Simulation summary

With DFT-HSE06, we obtain for Ir replacing Sn in Sr2SnO4 (space group P4_2/ncm) (1 in 4) a length of lattice vector a of 5.733 Å, a c-axis lattice parameter of 12.43 Å, a mean dopant–neighbour distance over the 6 closest atoms of 2.011 Å and a relative change in volume per atom of -1.627 %.
Calculations on Ni replacing Cu (site 2 of 2) in monoclinic Cu2SnS3 (1 in 12) with DFT-r2SCAN yield a length of lattice vector a of 6.651 Å, a lattice parameter b of 11.53 Å, a c-axis lattice parameter of 6.641 Å, a mean dopant–neighbour distance over the 4 closest atoms of 2.248 Å and a relative change in volume per atom of -0.266 %.
Calculations on Mn replacing Al in D03 Cu3Al (1 in 8) with DFT-r2SCAN yield a length of lattice vector a of 5.789 Å, a mean dopant–neighbour distance over the 8 closest atoms of 2.541 Å and a relative change in volume per atom of 0.364 %.
Calculations on P substituting for Se (3-fold site) in Bi10Se3 (space group R-3m) (1 in 12) with r2SCAN+D3(BJ) yield a length of lattice vector a of 4.376 Å, a c-axis lattice parameter of 76.69 Å, a mean dopant–neighbour distance over the 3 closest atoms of 2.771 Å and a relative change in volume per atom of -0.474 %.
Calculations on S replacing P in ordered In0.5Ga0.5P0.5Sb0.5 (space group I2_12_12_1) (1 in 8) with DFT-r2SCAN yield a length of lattice vector a of 6.018 Å, a lattice parameter b of 6.046 Å, a c-axis lattice parameter of 12.02 Å, a mean dopant–neighbour distance over the 4 closest atoms of 2.575 Å and a relative change in volume per atom of 1.144 %.
Calculations on Mg2Zn4SSe5 (space group P3m1) with DFT-r2SCAN yield a length of lattice vector a of 4.028 Å and a c-axis lattice parameter of 19.92 Å.
With DFT-PBEsol, we obtain for LaFe5Al7 (space group C2) a length of lattice vector a of 9.990 Å, a lattice parameter b of 8.679 Å and a c-axis lattice parameter of 4.974 Å.
Calculations on ScAg2Al3 (space group P6/mmm) with DFT-r2SCAN yield a length of lattice vector a of 5.346 Å, a c-axis lattice parameter of 4.323 Å, a density of 5.303 g/cm3, an average nearest-neighbor distance ⟨dNN⟩ of 2.728 Å and an average distance between Ag and its 6 nearest neighbours of 2.656 Å.
Calculations on Bi2OS2 (space group C2/m) with HSE06+D3 yield a length of lattice vector a of 11.00 Å, a lattice parameter b of 4.110 Å, a c-axis lattice parameter of 10.59 Å, a density of 7.063 g/cm3, an average nearest-neighbor distance ⟨dNN⟩ of 2.387 Å and a β (conventional cell) of 101.8 °.
With DFT-r2SCAN, we obtain for Ru replacing Rh in RhPd2Cu5 (space group Fmmm) (1 in 4) a length of lattice vector a of 5.416 Å, a lattice parameter b of 5.414 Å, a c-axis lattice parameter of 13.92 Å, a mean dopant–neighbour distance over the 12 closest atoms of 2.605 Å and a relative change in volume per atom of 0.189 %.
With DFT-r2SCAN, we obtain for N replacing O (5-fold site) in Sr2ZnTeO6 (space group C2/m) (1 in 24) a length of lattice vector a of 9.715 Å, a lattice parameter b of 5.617 Å, a c-axis lattice parameter of 5.693 Å, a mean dopant–neighbour distance over the 2 closest atoms of 2.010 Å and a relative change in volume per atom of 0.571 %.
With DFT-r2SCAN, we obtain for Zn replacing Cu in chalcopyrite CuBSe2 (1 in 10) a length of lattice vector a of 5.301 Å, a c-axis lattice parameter of 9.698 Å, a mean dopant–neighbour distance over the 4 closest atoms of 2.436 Å and a relative change in volume per atom of 0.803 %.
Calculations on RuRh2Ga3 (space group P4/mmm) with DFT-r2SCAN yield a length of lattice vector a of 3.006 Å, a c-axis lattice parameter of 8.957 Å, a density of 10.59 g/cm3, an average nearest-neighbor distance ⟨dNN⟩ of 2.580 Å and a minimum atomic pair distance r_min of 2.570 Å.
Calculations on Sc4PtCu2Ga (space group R-3m) with DFT-r2SCAN yield a length of lattice vector a of 4.630 Å, a c-axis lattice parameter of 22.73 Å, a density of 6.752 g/cm3, an average nearest-neighbor distance ⟨dNN⟩ of 2.803 Å and a minimum atomic pair distance r_min of 2.785 Å.
Calculations on Sn replacing In in ordered In0.4Al0.6P (space group C2) (1 in 6) with DFT-r2SCAN yield a length of lattice vector a of 12.55 Å, a lattice parameter b of 5.644 Å, a c-axis lattice parameter of 8.933 Å, a mean dopant–neighbour distance over the 4 closest atoms of 2.608 Å and a relative change in volume per atom of 0.485 %.
Calculations on Pb replacing Cr in CrGaSe3 (space group Cc) (1 in 6) with r2SCAN+rVV10 yield a length of lattice vector a of 3.828 Å, a lattice parameter b of 19.55 Å, a c-axis lattice parameter of 6.226 Å, a mean dopant–neighbour distance over the 6 closest atoms of 2.866 Å and a relative change in volume per atom of 4.179 %.